First-principles data

[r²SCAN] Rh2CoSe6, (100)-cut slab, about 9 Å thick (on the ordered crystal's own axes) (remark: doubtful: the average over energy may be far from the value at the Fermi level itself, and can even change the other way): density of states within about 0.2 eV of the Fermi energy = 0.618 states/eV per atom
[r2SCAN+SOC] ScPd4Au5(001) surface (P-1), 18.2 Å film: density of states within about 0.2 eV of the Fermi energy = 0.327 states/eV per atom